Computed values

Calculations on Y4IrAl in F-43m with r2SCAN (remark: metallic, and in good metals electrons carry most of the heat) yield a bulk-to-shear modulus ratio of 2.22, a longitudinal sound velocity of 4.25 km s⁻¹, a S-wave velocity V$_S$ of 2.26 km s⁻¹, a mean sound velocity v$_m$ of 2.52 km s⁻¹, a Debye temperature T$_D$ of 254 K and a minimum lattice contribution to the thermal conductivity of 0.56 W m⁻¹ K⁻¹. With r2SCAN, we obtain for Sr$_3$WO$_6$ in R$\bar{3}$, rhombohedral a bulk-to-shear modulus ratio of 2.67, a longitudinal sound velocity of 5.24 km s⁻¹, a S-wave velocity V$_S$ of 2.62 km s⁻¹, a mean sound velocity v$_m$ of 2.93 km s⁻¹, a Debye temperature T$_D$ of 347 K and a minimum lattice contribution to the thermal conductivity of 0.92 W m⁻¹ K⁻¹. With r2SCAN, we obtain for SrCuVO$_4$(OH) in P2$_1$2$_1$2$_1$, orthorhombic a bulk-to-shear modulus ratio of 1.89, a longitudinal sound velocity of 5.38 km s⁻¹, a S-wave velocity V$_S$ of 2.99 km s⁻¹, a mean sound velocity v$_m$ of 3.33 km s⁻¹, a Debye temperature T$_D$ of 435 K and a minimum lattice contribution to the thermal conductivity of 1.2 W m⁻¹ K⁻¹. With r2SCAN, we obtain for U2W3Si4 in P21/c (remark: metallic, and in good metals electrons carry most of the heat) a bulk-to-shear modulus ratio of 1.84, a longitudinal sound velocity of 4.93 km s⁻¹, a S-wave velocity V$_S$ of 2.77 km s⁻¹, a mean sound velocity v$_m$ of 3.08 km s⁻¹, a Debye temperature T$_D$ of 359 K and a minimum lattice contribution to the thermal conductivity of 0.89 W m⁻¹ K⁻¹. With r2SCAN, we obtain for Eu$_4$Mg$_3$H$_{14}$ in P$\bar{6}$2m, hexagonal a bulk-to-shear modulus ratio of 1.47, a longitudinal sound velocity of 4.37 km s⁻¹, a S-wave velocity V$_S$ of 2.61 km s⁻¹, a mean sound velocity v$_m$ of 2.89 km s⁻¹, a Debye temperature T$_D$ of 377 K and a minimum lattice contribution to the thermal conductivity of 1.0 W m⁻¹ K⁻¹. Calculations on CsCl-type LaZn with r2SCAN (remark: metallic, and in good metals electrons carry most of the heat) yield a bulk-to-shear modulus ratio of 1.82, a longitudinal sound velocity of 3.66 km s⁻¹, a S-wave velocity V$_S$ of 2.06 km s⁻¹, a mean sound velocity v$_m$ of 2.30 km s⁻¹, a Debye temperature T$_D$ of 229 K and a minimum lattice contribution to the thermal conductivity of 0.49 W m⁻¹ K⁻¹. With r2SCAN, we obtain for Cu$_2$TiF$_8$ in C2/m, monoclinic a bulk-to-shear modulus ratio of 2.54, a longitudinal sound velocity of 4.82 km s⁻¹, a S-wave velocity V$_S$ of 2.45 km s⁻¹, a mean sound velocity v$_m$ of 2.74 km s⁻¹, a Debye temperature T$_D$ of 359 K and a minimum lattice contribution to the thermal conductivity of 1.0 W m⁻¹ K⁻¹. With r2SCAN, we obtain for Ti$_4$FeCo in Cmmm, orthorhombic (remark: metallic, and in good metals electrons carry most of the heat) a bulk-to-shear modulus ratio of 1.86, a longitudinal sound velocity of 6.26 km s⁻¹, a S-wave velocity V$_S$ of 3.50 km s⁻¹, a mean sound velocity v$_m$ of 3.90 km s⁻¹, a Debye temperature T$_D$ of 477 K and a minimum lattice contribution to the thermal conductivity of 1.2 W m⁻¹ K⁻¹. Calculations on Hf2Mn3Ge4 in Fmmm with r2SCAN (remark: metallic, and in good metals electrons carry most of the heat) yield a bulk-to-shear modulus ratio of 1.39, a longitudinal sound velocity of 5.30 km s⁻¹, a S-wave velocity V$_S$ of 3.21 km s⁻¹, a mean sound velocity v$_m$ of 3.55 km s⁻¹, a Debye temperature T$_D$ of 425 K and a minimum lattice contribution to the thermal conductivity of 1.1 W m⁻¹ K⁻¹. With r2SCAN+U, we obtain for ZnV$_2$O$_4$ in P1, triclinic a bulk-to-shear modulus ratio of 2.85, a longitudinal sound velocity of 7.36 km s⁻¹, a S-wave velocity V$_S$ of 3.60 km s⁻¹, a mean sound velocity v$_m$ of 4.04 km s⁻¹, a Debye temperature T$_D$ of 547 K and a minimum lattice contribution to the thermal conductivity of 1.7 W m⁻¹ K⁻¹. Calculations on Cd$_2$Ge$_3$O$_8$ in C2/m, monoclinic with r2SCAN yield a bulk-to-shear modulus ratio of 2.96, a longitudinal sound velocity of 6.11 km s⁻¹, a S-wave velocity V$_S$ of 2.95 km s⁻¹, a mean sound velocity v$_m$ of 3.31 km s⁻¹, a Debye temperature T$_D$ of 439 K and a minimum lattice contribution to the thermal conductivity of 1.3 W m⁻¹ K⁻¹. With r2SCAN+U, we obtain for Na$_4$Fe$_2$O$_5$ in P2$_1$/c, monoclinic a bulk-to-shear modulus ratio of 2.03, a longitudinal sound velocity of 5.79 km s⁻¹, a S-wave velocity V$_S$ of 3.16 km s⁻¹, a mean sound velocity v$_m$ of 3.52 km s⁻¹, a Debye temperature T$_D$ of 442 K and a minimum lattice contribution to the thermal conductivity of 1.2 W m⁻¹ K⁻¹. Calculations on La$_2$YSc in C2/m, monoclinic with r2SCAN (remark: metallic, and in good metals electrons carry most of the heat) yield a bulk-to-shear modulus ratio of 1.56, a longitudinal sound velocity of 3.40 km s⁻¹, a S-wave velocity V$_S$ of 2.00 km s⁻¹, a mean sound velocity v$_m$ of 2.22 km s⁻¹, a Debye temperature T$_D$ of 207 K and a minimum lattice contribution to the thermal conductivity of 0.41 W m⁻¹ K⁻¹. Calculations on Ba3NiON2 in P4/mmm with r2SCAN yield a bulk-to-shear modulus ratio of 2.25, a longitudinal sound velocity of 4.35 km s⁻¹, a S-wave velocity V$_S$ of 2.30 km s⁻¹, a mean sound velocity v$_m$ of 2.57 km s⁻¹, a Debye temperature T$_D$ of 276 K and a minimum lattice contribution to the thermal conductivity of 0.65 W m⁻¹ K⁻¹. Calculations on Ba2Pt7Al12 in P-6 with r2SCAN (remark: metallic, and in good metals electrons carry most of the heat) yield a bulk-to-shear modulus ratio of 2.60, a longitudinal sound velocity of 4.48 km s⁻¹, a S-wave velocity V$_S$ of 2.26 km s⁻¹, a mean sound velocity v$_m$ of 2.53 km s⁻¹, a Debye temperature T$_D$ of 288 K and a minimum lattice contribution to the thermal conductivity of 0.73 W m⁻¹ K⁻¹. Calculations on RhAsS in P2$_1$3, cubic with r2SCAN yield a bulk-to-shear modulus ratio of 1.52, a longitudinal sound velocity of 6.40 km s⁻¹, a S-wave velocity V$_S$ of 3.79 km s⁻¹, a mean sound velocity v$_m$ of 4.20 km s⁻¹, a Debye temperature T$_D$ of 493 K and a minimum lattice contribution to the thermal conductivity of 1.2 W m⁻¹ K⁻¹. Calculations on CsMgCoH6 in P312 with r2SCAN yield a bulk-to-shear modulus ratio of 2.14, a longitudinal sound velocity of 4.07 km s⁻¹, a S-wave velocity V$_S$ of 2.19 km s⁻¹, a mean sound velocity v$_m$ of 2.44 km s⁻¹, a Debye temperature T$_D$ of 307 K and a minimum lattice contribution to the thermal conductivity of 0.84 W m⁻¹ K⁻¹. With r2SCAN, we obtain for Ca2YW2O8(AsO4) in I41/a a bulk-to-shear modulus ratio of 2.60, a longitudinal sound velocity of 5.33 km s⁻¹, a S-wave velocity V$_S$ of 2.69 km s⁻¹, a mean sound velocity v$_m$ of 3.01 km s⁻¹, a Debye temperature T$_D$ of 387 K and a minimum lattice contribution to the thermal conductivity of 1.1 W m⁻¹ K⁻¹. Calculations on YMg$_{11}$Ag in C2/m, monoclinic with r2SCAN (remark: metallic, and in good metals electrons carry most of the heat) yield a bulk-to-shear modulus ratio of 1.40, a longitudinal sound velocity of 5.78 km s⁻¹, a S-wave velocity V$_S$ of 3.50 km s⁻¹, a mean sound velocity v$_m$ of 3.87 km s⁻¹, a Debye temperature T$_D$ of 407 K and a minimum lattice contribution to the thermal conductivity of 0.89 W m⁻¹ K⁻¹. Calculations on InWO$_4$ in Cmmm, orthorhombic with r2SCAN+U yield a bulk-to-shear modulus ratio of 2.34, a longitudinal sound velocity of 6.38 km s⁻¹, a S-wave velocity V$_S$ of 3.33 km s⁻¹, a mean sound velocity v$_m$ of 3.72 km s⁻¹, a Debye temperature T$_D$ of 483 K and a minimum lattice contribution to the thermal conductivity of 1.4 W m⁻¹ K⁻¹. Calculations on Sc$_3$Ag$_3$Au$_2$ in P$\bar{6}$2m, hexagonal with r2SCAN (remark: metallic, and in good metals electrons carry most of the heat) yield a bulk-to-shear modulus ratio of 2.45, a longitudinal sound velocity of 4.05 km s⁻¹, a S-wave velocity V$_S$ of 2.08 km s⁻¹, a mean sound velocity v$_m$ of 2.33 km s⁻¹, a Debye temperature T$_D$ of 257 K and a minimum lattice contribution to the thermal conductivity of 0.63 W m⁻¹ K⁻¹. Calculations on PtBr$_3$ in R$\bar{3}$, rhombohedral with r2SCAN+rVV10 yield a bulk-to-shear modulus ratio of 1.69, a longitudinal sound velocity of 2.52 km s⁻¹, a S-wave velocity V$_S$ of 1.45 km s⁻¹, a mean sound velocity v$_m$ of 1.61 km s⁻¹, a Debye temperature T$_D$ of 160 K and a minimum lattice contribution to the thermal conductivity of 0.34 W m⁻¹ K⁻¹. With r2SCAN+rVV10, we obtain for Ca3Bi2Te6 in R-3m a bulk-to-shear modulus ratio of 1.58, a longitudinal sound velocity of 3.26 km s⁻¹, a S-wave velocity V$_S$ of 1.91 km s⁻¹, a mean sound velocity v$_m$ of 2.12 km s⁻¹, a Debye temperature T$_D$ of 196 K and a minimum lattice contribution to the thermal conductivity of 0.38 W m⁻¹ K⁻¹. With r2SCAN+U+rVV10, we obtain for C$_6$H$_{13}$Cl$_2$Fe$_2$NO$_{11}$ in Cc, monoclinic a bulk-to-shear modulus ratio of 2.66, a longitudinal sound velocity of 3.91 km s⁻¹, a S-wave velocity V$_S$ of 1.95 km s⁻¹, a mean sound velocity v$_m$ of 2.19 km s⁻¹, a Debye temperature T$_D$ of 292 K and a minimum lattice contribution to the thermal conductivity of 0.87 W m⁻¹ K⁻¹. Calculations on Sc$_6$PS$_5$ in C2/m, monoclinic with r2SCAN (remark: metallic, and in good metals electrons carry most of the heat) yield a bulk-to-shear modulus ratio of 1.64, a longitudinal sound velocity of 7.17 km s⁻¹, a S-wave velocity V$_S$ of 4.16 km s⁻¹, a mean sound velocity v$_m$ of 4.61 km s⁻¹, a Debye temperature T$_D$ of 525 K and a minimum lattice contribution to the thermal conductivity of 1.3 W m⁻¹ K⁻¹. With r2SCAN, we obtain for Ti$_2$Pd$_3$Cu in P4mm, tetragonal (remark: metallic, and in good metals electrons carry most of the heat) a bulk-to-shear modulus ratio of 3.03, a longitudinal sound velocity of 5.29 km s⁻¹, a S-wave velocity V$_S$ of 2.53 km s⁻¹, a mean sound velocity v$_m$ of 2.85 km s⁻¹, a Debye temperature T$_D$ of 346 K and a minimum lattice contribution to the thermal conductivity of 0.96 W m⁻¹ K⁻¹. With r2SCAN, we obtain for CuInS$_2$ in Pnma, orthorhombic a bulk-to-shear modulus ratio of 2.58, a longitudinal sound velocity of 4.77 km s⁻¹, a S-wave velocity V$_S$ of 2.41 km s⁻¹, a mean sound velocity v$_m$ of 2.70 km s⁻¹, a Debye temperature T$_D$ of 299 K and a minimum lattice contribution to the thermal conductivity of 0.74 W m⁻¹ K⁻¹. Measurements on CuInS2 (chalcopyrite, I-42d) find a Debye temperature of 264 K. With r2SCAN, we obtain for Sc$_3$HfC$_2$Se$_2$ in P3m1, trigonal (remark: metallic, and in good metals electrons carry most of the heat) a bulk-to-shear modulus ratio of 1.37, a longitudinal sound velocity of 6.45 km s⁻¹, a S-wave velocity V$_S$ of 3.93 km s⁻¹, a mean sound velocity v$_m$ of 4.34 km s⁻¹, a Debye temperature T$_D$ of 510 K and a minimum lattice contribution to the thermal conductivity of 1.2 W m⁻¹ K⁻¹. With r2SCAN, we obtain for Ti$_{10}$Sn$_6$Si in P$\bar{3}$1m, trigonal (remark: metallic, and in good metals electrons carry most of the heat) a bulk-to-shear modulus ratio of 1.73, a longitudinal sound velocity of 5.67 km s⁻¹, a S-wave velocity V$_S$ of 3.24 km s⁻¹, a mean sound velocity v$_m$ of 3.60 km s⁻¹, a Debye temperature T$_D$ of 405 K and a minimum lattice contribution to the thermal conductivity of 0.97 W m⁻¹ K⁻¹. With r2SCAN, we obtain for Ca2Ir2Ge in C2/c (remark: metallic, and in good metals electrons carry most of the heat) a bulk-to-shear modulus ratio of 2.38, a longitudinal sound velocity of 4.26 km s⁻¹, a S-wave velocity V$_S$ of 2.21 km s⁻¹, a mean sound velocity v$_m$ of 2.47 km s⁻¹, a Debye temperature T$_D$ of 268 K and a minimum lattice contribution to the thermal conductivity of 0.64 W m⁻¹ K⁻¹. With r2SCAN, we obtain for La$_3$YGe$_2$C in Immm, orthorhombic (remark: metallic, and in good metals electrons carry most of the heat) a bulk-to-shear modulus ratio of 1.65, a longitudinal sound velocity of 4.51 km s⁻¹, a S-wave velocity V$_S$ of 2.61 km s⁻¹, a mean sound velocity v$_m$ of 2.90 km s⁻¹, a Debye temperature T$_D$ of 286 K and a minimum lattice contribution to the thermal conductivity of 0.59 W m⁻¹ K⁻¹. Calculations on filled skutterudite LaFe4As12 in Im-3 with r2SCAN (remark: metallic, and in good metals electrons carry most of the heat) yield a bulk-to-shear modulus ratio of 1.25, a longitudinal sound velocity of 5.86 km s⁻¹, a S-wave velocity V$_S$ of 3.64 km s⁻¹, a mean sound velocity v$_m$ of 4.01 km s⁻¹, a Debye temperature T$_D$ of 466 K and a minimum lattice contribution to the thermal conductivity of 1.1 W m⁻¹ K⁻¹. Measurements on LaFe4As12 (Im-3) find a Debye temperature of 373 K (filled skutterudite, calorimetric, Debye term for 16 Fe4As12 atoms, La as Einstein oscillator, specific heat).